Within PBEsol, the band of the C-C stretch of CH2 bonded to C and N (2 modes per cell) at the reacting site after the step O-H* + SiMe3(NC4H8) → O-SiMe2(NC4H8)* + CH4 on hydroxylated (101) face of α-cristobalite SiO₂ with 4.9 OH nm⁻² present as single silanols (cell area 1.6 nm²) (remark: not checked against measurements; the product may have lower forms; rough, from few k-points) is found to have an infrared band strength per cell, summed over the two in-plane axes of 120 km/mol.
Within PBEsol, the band of the antisymmetric Si-C stretch of C bonded to four Si (mixed with the rock of SiH3 bonded to C; the higher in wavenumber of 2 such; 2 modes per cell) at the reacting site after the step Si2H6(g) → SiH3* + SiH3* (at the two atoms of one dimer (bare Si and bare C)) on Si(001)-(2×1):H surface (termination intact outside the sites involved) (cell area 2.4 nm²) (remark: not checked against measurements; the product may have lower forms) is found to have an IR intensity per cell from the dynamic dipole normal to the surface of 8.0 km/mol.
Within r²SCAN+rVV10, the band of the Mo-Cl stretch of Cl bonded to Mo (mixed with the In-O stretch of OH bonded to Ga and In; one mode per cell) at the reacting site before the step O-H* + O-MoO2Cl* → (O)2MoO2* + HCl (earlier: MoO2Cl2 binds at O-H and loses Cl as HCl) on a-InGaZnO₄ with 6.9 surface OH sites per nm² (cell area 1.2 nm²) (remark: not checked against measurements; one small patch, and a learned potential made the glass; less sure, as it couples to atoms that were held) is found to have an IR intensity per cell from the dynamic dipole normal to the surface of 10 km/mol.
Within PBEsol, the band of the symmetric N-H stretch of NH2 bonded to Si (one mode per cell) at the reacting site after the step N-H* + Hf(NMe2)4 → N-Hf(NMe2)3* + HNMe2 on β-Si₃N₄(10-10) surface terminated with 4.5 NH₂ and 4.5 NH per nm² (cell area 1.3 nm²) (remark: not checked against measurements; the product may have lower forms) is found to have an IR intensity per cell from the dynamic dipole normal to the surface of 7.4 km/mol.
The band of the bend of OH bonded to two Al (mixed with the bend of OH bonded to two Al and Mo; the 4th highest in wavenumber of 7 such; one mode per cell) at the reacting site before the step O-H* + (O)2MoF4* → (O)3MoF3* + HF (earlier: MoF6 binds at O-H and loses F as HF, then the grafted group loses F as HF to another O-H) on hydroxylated α-Al2O3(0001), with 15.3 bridging OH per nm² (1.4 nm² cell) was studied in PBEsol (remark: not checked against measurements; rough, from few k-points), where its infrared band strength per cell, summed over the two in-plane axes equals 24 km/mol.
The band of the antisymmetric Hf-O stretch of O bonded to three Hf and Mo (mixed with the Hf-O stretch of OH bonded to two Hf; the higher in wavenumber of 2 such; one mode per cell) at the reacting site after the step O-H* + MoF6 → O-MoF5* + HF on hydroxylated monoclinic HfO2(-111), with 2.3 terminal OH and 2.3 bridging OH per nm² (1.3 nm² cell) was studied in r²SCAN+rVV10 (remark: not checked against measurements; other bonds also changed, which the equation doesn't show; the product may have lower forms; less sure, as it couples to atoms that were held), where its IR intensity per cell from the dynamic dipole normal to the surface equals 8.6 km/mol.
The band of the S-H stretch of SH bonded to Ge (one mode per cell) at the reacting site before the step S-H* + SiMe3(NMe2) → S-SiMe3* + HNMe2 on Ge(100)-(2×1), with one SH and one H on each dimer, and every SH on the same side of the row (1.3 nm² cell) was studied in rev-vdW-DF2 (remark: not checked against measurements), where its IR intensity per cell from the dynamic dipole normal to the surface equals 0.0 km/mol.
The band of the rock of CH3 bonded to three Ru (the lower in wavenumber of 2 such; one mode per cell) at the reacting site after the step InMe3 → InMe2* + Me* on bare Ru(0001) (1.0 nm² cell) was studied in rev-vdW-DF2 (remark: not checked against measurements; the product may have lower forms), where its IR intensity per cell from the dynamic dipole normal to the surface equals 0.0 km/mol.